DFT results

Compound; Symmetry; System; Functional; Remark; Substitutional energy [eV]
orthorhombic BTO; C2221; substitutional Se on the O site (SeO) (site 3 of 5), 1 in every 18 substituted; HSE06; doubtful: it includes the strain energy of another functional's geometry; 4.43
Co3Si; P63/mmc; Cr substituting for Co, 1 in 18; HSE06; doubtful: it includes the strain energy of another functional's geometry; -9.61
hexagonal scandium ruthenium phosphide (Sc2Ru12P7); P-6; substitutional Cl on the P site (ClP) (7-fold site), 1 in every 14 substituted; r²SCAN; -; 3.89
Ta4Mo3; R-3m; Hf substituting for Ta (site 1 of 2), 1 in 16; r²SCAN; -; 0.51